Relaxed structures from a DFT study of the aqueous oxidation of the Ge-Si bond of Ge(SiH3)2(OH)-SiH3 (a cluster model of SiGe) by H2O2 with HF; 3 further explicit waters, its parts already together, multistep oxidation

They can include metastable forms and fragments. Learned potentials proposed many of the starting structures.

The reactants' complex (1 F, 1 Ge, 19 H, 6 O and 3 Si atoms, singlet), relaxed in B3LYP-D4 in a continuum of water:
30
pbc="F F F"
O 0.411 -0.372 -0.337
Ge -1.354 -0.548 0.245
Si -1.384 0.289 2.496
Si -1.846 -2.889 0.044
Si -2.535 0.841 -1.314
O 2.604 1.999 -0.907
O 1.381 2.096 -0.148
F 1.589 1.673 -3.409
O 2.448 1.305 2.338
O 0.848 -0.557 -2.929
O 2.129 -1.304 1.517
H 1.045 -0.82 0.287
H -0.548 -0.569 3.374
H -2.783 0.286 2.997
H -0.856 1.677 2.518
H -3.247 -3.148 0.463
H -1.667 -3.313 -1.368
H -0.922 -3.667 0.909
H -2.334 0.33 -2.694
H -3.982 0.817 -0.984
H -2.03 2.235 -1.228
H 2.283 2.01 -1.84
H 0.983 1.178 -0.238
H 1.244 0.71 -3.236
H 2.046 1.717 1.541
H 1.884 1.581 3.076
H 0.68 -0.568 -1.939
H -0.007 -0.754 -3.346
H 2.262 -0.413 1.925
H 1.659 -1.822 2.188

The products' complex (1 F, 1 Ge, 19 H, 6 O and 3 Si atoms, singlet), relaxed in B3LYP-D4 in a continuum of water:
30
pbc="F F F"
O -0.244 -1.228 0.769
Ge -1.61 -0.102 0.35
Si -2.086 1.383 2.179
Si -3.244 -1.518 -0.707
Si -0.895 1.053 -2.571
O -0.87 1.005 -0.922
O 1.186 -1.812 -1.481
F 3.973 -0.844 1.165
O 1.533 1.916 0.2
O 3.094 -0.013 -0.881
O 1.655 0.044 2.296
H 2.539 -0.328 2.083
H -3.176 2.299 1.762
H -0.861 2.155 2.495
H -2.513 0.587 3.355
H -2.546 -2.513 -1.556
H -4.01 -2.205 0.362
H -4.153 -0.682 -1.527
H -1.664 2.237 -3.028
H 0.495 1.155 -3.075
H -1.535 -0.174 -3.11
H 0.665 1.698 -0.203
H 1.502 -2.728 -1.448
H 0.646 -1.689 -0.659
H 2.546 0.765 -0.583
H 1.521 1.434 1.055
H 2.425 -0.692 -1.177
H 3.606 -0.484 0.228
H 1.6 0.086 3.263
H 0.422 -0.804 1.366

An intermediate (1 F, 1 Ge, 19 H, 6 O and 3 Si atoms, singlet), relaxed in B3LYP-D4 in a continuum of water:
30
pbc="F F F"
O -0.063 -1.109 2.278
Ge 0.226 -0.205 -0.052
Si 0.87 1.769 1.149
Si 1.787 -2.01 -0.26
Si -2.11 -0.717 -0.181
O -0.529 -2.331 -2.888
O -0.042 -1.282 -3.747
F 0.427 0.524 -1.842
O 2.261 -1.174 3.693
O -0.891 2.874 -2.2
O -2.811 3.042 -0.21
H 0.773 -1.142 2.813
H -0.331 2.383 1.772
H 1.848 1.428 2.212
H 1.482 2.741 0.209
H 2.86 -1.858 0.756
H 2.396 -2.006 -1.613
H 1.085 -3.297 -0.03
H -2.839 -0.034 0.916
H -2.299 -2.183 -0.04
H -2.65 -0.273 -1.489
H -1.487 -2.319 -3.062
H -0.226 3.572 -2.098
H 2.474 -0.274 3.986
H -0.387 2.035 -2.12
H 2.958 -1.391 3.054
H 0.135 -0.556 -3.098
H -0.441 -1.999 2.346
H -2.382 2.821 0.629
H -2.094 2.97 -0.884

An intermediate (1 F, 1 Ge, 19 H, 6 O and 3 Si atoms, singlet), relaxed in B3LYP-D4 in a continuum of water:
30
pbc="F F F"
O -0.168 0.988 1
Ge 0.755 -0.736 1.15
Si -0.933 -2.029 2.27
Si 2.483 -0.073 2.685
Si 1.596 -1.561 -0.941
O -0.704 1.619 -3.116
O -0.949 2.604 -2.095
F 0.284 -0.472 -1.863
O 1.174 2.703 -0.369
O -2.392 1.076 -0.355
O -2.252 -1.282 -1.599
H 0.401 1.678 0.503
H -0.412 -3.409 2.442
H -1.241 -1.451 3.603
H -2.172 -2.068 1.455
H 1.895 0.672 3.828
H 3.478 0.793 2.001
H 3.168 -1.288 3.195
H 0.937 -2.705 -1.626
H 2.629 -0.761 -1.649
H 2.577 -2.417 -0.105
H -0.241 0.884 -2.63
H 1.954 2.276 -0.757
H -3.223 1.282 0.1
H -1.604 2.155 -1.495
H 0.512 2.759 -1.102
H -2.509 0.193 -0.804
H -1.064 0.978 0.525
H -2.679 -1.32 -2.468
H -1.303 -1.087 -1.784

An intermediate (1 F, 1 Ge, 19 H, 6 O and 3 Si atoms, singlet), relaxed in B3LYP-D4 in a continuum of water:
30
pbc="F F F"
O 0.876 -0.767 -0.966
Ge 0.324 -0.99 1.057
Si 2.175 -2.543 1.46
Si -1.266 -2.771 0.51
Si -3.07 0.922 1.746
O 2.174 2.256 1.35
O 0.734 2.327 1.366
F -2.81 0.916 0.127
O -1.233 0.364 -2.154
O 2.423 1.396 -1.202
O 0.456 2.532 -2.641
H 1.556 -0.038 -1.045
H 3.494 -1.841 1.467
H 2.031 -3.162 2.813
H 2.316 -3.669 0.488
H -2.518 -2.252 -0.115
H -1.686 -3.459 1.769
H -0.756 -3.832 -0.409
H -4.431 1.47 1.929
H -2.978 -0.472 2.217
H -2.043 1.79 2.35
H 2.363 1.993 0.409
H 0.47 1.371 1.449
H -1.883 0.509 -1.442
H 0.089 -0.419 -1.47
H -1.713 -0.086 -2.867
H 3.267 1.387 -1.678
H 1.779 1.901 -1.772
H 0.088 3.33 -2.233
H -0.228 1.837 -2.51

An intermediate (1 F, 1 Ge, 19 H, 6 O and 3 Si atoms, singlet), relaxed in B3LYP-D4 in a continuum of water:
30
pbc="F F F"
O -0.851 -0.887 0.773
Ge -0.548 -1.077 -1.148
Si 0.934 -2.969 -1.152
Si -2.762 -1.729 -1.819
Si 0.217 0.908 -2.275
O 0.891 1.762 -0.664
O 2.077 1.108 -0.151
F -2.357 0.941 1.311
O 1.379 -0.309 2.026
O -0.54 2.551 1.27
O 0.724 1.927 3.466
H -1.527 -0.119 1.016
H 2.148 -2.656 -0.355
H 0.28 -4.176 -0.583
H 1.334 -3.249 -2.555
H -3.65 -0.543 -1.927
H -3.339 -2.677 -0.831
H -2.691 -2.397 -3.144
H -0.689 2.096 -2.27
H -0.39 0.253 -3.548
H 1.614 0.949 -2.795
H 0.065 2.222 0.486
H 2.738 1.821 -0.159
H 1.985 -1.04 2.226
H -1.365 1.896 1.297
H 1.779 0.188 1.268
H -0.028 2.395 2.131
H -0.009 -0.723 1.301
H 1.506 2.462 3.674
H 1.075 1.068 3.13

An intermediate (1 F, 1 Ge, 19 H, 6 O and 3 Si atoms, singlet), relaxed in B3LYP-D4 in a continuum of water:
30
pbc="F F F"
O -1 -1.156 1.239
Ge -0.817 -1.288 -0.735
Si 0.423 -3.345 -0.825
Si -3.118 -1.683 -1.313
Si 0.114 0.57 -1.922
O 0.696 1.568 -0.435
O 1.873 0.997 0.188
F -2.433 0.858 1.966
O 1.221 -0.494 2.319
O -0.827 2.493 1.419
O 3.509 3.124 0.35
H -1.621 -0.425 1.529
H 1.631 -3.23 0.032
H -0.392 -4.495 -0.354
H 0.844 -3.592 -2.228
H -3.836 -0.402 -1.538
H -3.789 -2.429 -0.217
H -3.183 -2.494 -2.556
H -0.783 1.742 -2.162
H -0.469 -0.281 -3.11
H 1.517 0.506 -2.421
H -0.21 2.112 0.696
H 2.482 1.783 0.242
H 1.546 0.09 1.583
H -1.686 1.635 1.729
H 1.86 -1.222 2.379
H -0.268 2.685 2.19
H -0.108 -0.955 1.707
H 3.069 3.876 0.777
H 3.755 3.453 -0.529
